formula  space group  system  method  remark  net spin moment [μB per atom]
Mn2O3  R-3, No. 148  -3% isotropic strain within the (0001) plane  SCAN+rVV10  -  1.6
MgMn2Al5  I4/mmm, No. 139  -  SOGGA11  -  0.0
AlB2-type CrB2  P6/mmm  +1% uniaxial strain along [0001], other dimensions held  GGA-PBEsol  -  0.0
double perovskite LiLa2RuO6  -  +1.2% isotropic strain within the (001) plane  GGA-PBEsol  -  0.3
SiMnSe4  C2/m, No. 12  -1% isotropic strain within the (100) plane  optB86b-vdW  -  0.5
YFeO3  P4mm, No. 99  -  r²SCAN  not the ground state  1.0
Co2CuIn4  C2/m, No. 12  using the Co2CuAl4 cell parameters  GGA-PBEsol  -  0.2
RbCuMnTe2  I-4m2, No. 119  -2.4% [001] uniaxial strain  PBEsol+SOC  -  1.0
MnAu6Ag2  C2/m, No. 12  -2.4% isotropic strain within the (100) plane  r²SCAN  -  0.5
Y3Ni2MnAl3  P-62m, No. 189  biaxially strained by -2.25% in the (0001) plane, cell otherwise fixed  r²SCAN  -  0.4
Co2Rh5Pt  I4/mmm  -  MS-PBEl  -  0.7
MnFe3Pd3Ni  Pmm2, No. 25  -  vdW-DF-cx  -  1.8
Hf2FeIr2NiAl2  P-4m2, No. 115  -  GGA-PBEsol  -  0.0
Cu2MnSiS3Se  Cm, No. 8  -  DFT-LDA  -  0.6
NiCo6Ag  P4/mmm, No. 123  -  GGA-PBEsol  -  1.3
Ta2FeCo2  Immm, No. 71  -  OFR2  -  0.4
BiVCl6  R-3  +2% uniaxial strain along [0001], other dimensions held  GGA-PBEsol  -  0.2
FeGaO4  P2_1/c, No. 14  -  vdW-DF-cx  not the ground state  0.5
Lu2VNiO6  R-3, No. 148  using the La2VNiO6 cell parameters  HSE  -  0.3
HoTeH  P-6m2, No. 187  -  DFT-LDA  not the ground state  1.3
PuIn2  Cmmm, No. 65  +0.75% isotropic strain within the (100) plane  r²SCAN  not the ground state; doubtful: it relaxed to a cell whose proportions differ from the given one's by over 8%  0.0
Fe2Cr3O8  R3m  -  HSE03  doubtful: the run may have ended in a false, metastable or unconverged electronic or spin state  0.5
Li3NiO2  P4_2/mnm, No. 136  -  LDA+SOC  -  0.2
Mn7Pb  Fm-3m  -  r²SCAN  -  3.5